Calculated properties

At the HSE06-D3//r²SCAN+rVV10 level, PH3 on an isolated h-BN monolayer (no support) (coverage 0.74 per nm², intact) (remark: not checked against measurements) shows an adsorbate binding energy Eb (more negative = stronger binding) of -0.22 eV.
According to r²SCAN-D4//PBE0-D3(BJ), the gas-phase reaction [In(NMe2)3]2 → 2 In(NMe2)3 (remark: not checked against measurements) has a Δ_dissH(298 K) of 194.3 kJ mol⁻¹.
According to r²SCAN+rVV10, [AlMe2(OiPr)]2 adsorbed on α-cristobalite SiO2(101) with 4.9 single silanols per nm² (coverage 0.61 per nm², intact) has a length of the shortest O-H···O H-bond, measured from the surface H atom to the acceptor of 1.88 Å, a largest change in Al-O bond length on adsorption of 0.048 Å, a largest change in C-O bond length on adsorption of 0.022 Å and a largest change in Al-C bond length on adsorption of -0.013 Å.
At the optB88-vdW//rev-vdW-DF2 level, Ni(CH3C(O)CHC(CH2)O)(ads) on NiSi2(111) with outermost Si layer (remark: the same calculation in rev-vdW-DF2 missed its lab check) shows a formation energy ΔEf with respect to solid nickel and gaseous CH4, H2O and H2 of 3.61 eV.
According to transition-state theory on RPBE//r²SCAN+rVV10, the etch step (*Si)2(*SiH)SiH + NH3(g) → (*Si)2SiH(NH2) + *SiH2 (NH3 breaking the Si-Si dimer bond) on silicon (100)-(2×1) with a single hydrogen on each dimer atom (1.18 nm² cell) (remark: r2SCAN+rVV10 missed its lab check on barriers) has a log10 of the gas-surface reaction rate per open site in s⁻¹ at 1 Torr and 25 °C, gas phase as the initial state of -18.3, a log10 of the gas-surface reaction rate per open site in s⁻¹ at 1 Torr and 250 °C, gas phase as the initial state of -9.1 and a log10 of the gas-surface reaction rate per open site in s⁻¹ at 1 Torr and 600 °C, gas phase as the initial state of -4.2.
According to transition-state theory on HSE06-D3(BJ)//r²SCAN+rVV10, the reaction O-H* + RuO4 → O-RuO3(OH)* on hydroxylated m-ZrO2(-111) with 4.5 × 10¹⁴ bridging OH/cm² (1.33 nm² cell, gas at 10 Pa) (remark: r2SCAN+rVV10 missed its lab check on sticking probabilities; includes a rearrangement of the surface) has an Arrhenius activation energy of the reaction from the adsorbed state at 250 °C of 1.00 eV, a log10 of the rate constant from the adsorbed state in s⁻¹ at 250 °C of 3.6 and a log10(r_fwd / s⁻¹) per site at 250 °C, reverse reaction neglected of 2.1.
At the r²SCAN + T-matrix and Boltzmann transport level, a boron dopant on an oxygen site (BO) in periclase (magnesium monoxide) (charge +3, B relaxed off the site, like an interstitial beside a vacancy, no free-carrier scattering) (remark: this method missed its lab check on dopants that give free carriers; the defect's scattering is probably a little low) shows a lattice thermal conductivity κL (300 K, 1e17 defects/cm³) of 53.7 W/(m K), a phonon thermal conductivity at 300 K and a defect density of 1 × 10¹⁸ cm⁻³ of 53.4 W/(m K), a κL at 300 K with 1 × 10¹⁹ defects/cm³ of 50.3 W/(m K), a κph (T = 300 K, N_def = 1 × 10²⁰ cm⁻³) of 34.7 W/(m K) and a lattice part of the thermal conductivity at 300 K with 1 × 10²¹ defects per cm³ of 14.5 W/(m K).
At the HSE06 on r²SCAN geometries level, heavily germanium-doped 3C-SiC (F-43m) with 1.56% silicon-site substitution (7.6×10²⁰ cm⁻³) (periodic array of neutral dopants, at the undoped r2SCAN lattice, no spin-orbit coupling) (remark: this method missed its lab check) shows a theoretical ΔEg on doping (host-like band edges) of 0.004 eV.
According to DFT-HSE06, the hydrogen interstitial neighboring the hydrogen interstitial (H_i–H_i) in α-calcium difluoride (in its lowest form at each charge) (remark: the pair may not be bound; an unsure charge correction; not checked against measurements) has a pressure coefficient of the (+2/0) transition level relative to the valence band maximum of -40 meV/GPa and a linear pressure coefficient of E_CBM − ε(+2/0) of 116 meV/GPa.
According to DFT-HSE06, Ru on Mo's site in free-standing monolayer 2H-MoS2 (remark: such values missed their lab check) has a trap level Et − Ev (0/+) of 0.90 eV, a trap depth Ec − Et (0/+) of 1.32 eV, a CTL (+1/0) w.r.t. vacuum of -5.47 eV, a trap level Et − Ev (-/0) of 2.12 eV, a trap depth Ec − Et (-/0) of 0.10 eV and a CTL (0/-1) w.r.t. vacuum of -4.26 eV.
According to DFT-HSE06, near-interface V_O, SiO2 on Si-strained Si0.75Ge0.25(001) (4.5 Å into the amorphous SiO2 from interface 2, at a site bonded to 2 Si) (remark: one site in one model; one charge is only metastable; not converged with the cell's size; this method missed its lab check) has an ε(+2/+1) − E_VBM, Si0.75Ge0.25 of -0.11 eV, a distance below the Si0.75Ge0.25 CBM of the Fermi level at which charge states +2 and +1 have equal formation energy of 1.03 eV, a thermodynamic transition level ε(+2/+1) relative to the valence band maximum of amorphous SiO2 of 4.01 eV, a (+2/+1) charge transition level below the CBM of amorphous SiO2 of 3.46 eV, an ε(+2/0) − E_VBM, Si0.75Ge0.25 of -1.12 eV and a distance below the Si0.75Ge0.25 CBM of the Fermi level at which charge states +2 and 0 have equal formation energy of 2.04 eV.
At the r²SCAN with semicore states level, an O atom (bonded to 3 In and 1 Ga at 1.92 to 2.39 Å) in non-crystalline InGaZnO4 formed by cooling at 270 kelvin per picosecond (defect-free, quenched sample 1) (remark: such values missed their lab check; a learned potential made the glass) shows an electric quadrupole coupling constant C_Q of the O-17 nucleus of 1.86 MHz.
At the rev-vdW-DF2 level, SiHCl3* → SiHCl2* + Cl* on Cu(111) (remark: this method missed its lab check) shows an intrinsic activation energy of the surface step, from the adsorbed reactant of 0.71 eV and a transition-state energy relative to the gas-phase reactant of 0.34 eV.
At the transition-state theory on optB88-vdW//r²SCAN+rVV10 (no better than guessing on published processes) level, the initial uptake of tricarbonyl(trimethylenemethane)ruthenium after the inhibitor trimethoxy(propyl)silane (100 Pa; a layer with a one-molecule gap in each cell wherever it stays) on model native CuO_x surface (Cu2O(100), 5.6 bridge-bonded OH per nm²) relative to an amorphous SiO2 surface (4.1 OH per nm²) (precursor at 10 Pa) (remark: r2SCAN+rVV10 missed its lab check on sticking probabilities; first steps on ideal surfaces, not a film's selectivity; one patch of a glass that a learned potential made; the limits are for a further step that takes 1 s or no time; the reference surface relaxed to a lower form; the slab has a lower form; this approach missed its lab check on selectivity; uptake on oxidised Cu may be too low) shows a lower limit of log10 of the uptake rate on oxidised Cu over that on SiO2 at 150 °C of -8.4, a lower limit of log10 of the uptake rate on oxidised Cu over that on SiO2 at 250 °C of -2.9, a lower limit of log10 of the uptake rate on oxidised Cu over that on SiO2 at 350 °C of -2.4, an upper limit of log10 of the uptake rate on oxidized Cu over that on SiO2 at 150 °C of -2.8, an upper limit of log10 of the uptake rate on oxidized Cu over that on SiO2 at 250 °C of 6.6 and an upper limit of log10 of the uptake rate on oxidized Cu over that on SiO2 at 350 °C of 5.7.
At the PBE0-D3(BJ)//ωB97X-D3(BJ) level, electron-impact dissociative attachment of TaH2Cl2 gas forming TaH2Cl and Cl⁻ (remark: not checked against measurements) shows a thermodynamic threshold energy at 0 K of 1.47 eV.
At the DFT-r2SCAN level, interstitial H near the interface of Si0.5Ge0.5 on Si(001) with the Si0.5Ge0.5 coherently strained (1.4 Å into the Si from interface 1, bonded to 2 Si at charge +1, bonded to 1 Si at charge -1) (remark: one site in one model; a metastable level in HSE06; the same calculation in HSE06 missed its lab check) shows an ε(+1/0) − E_VBM, Si0.5Ge0.5 of 0.18 eV.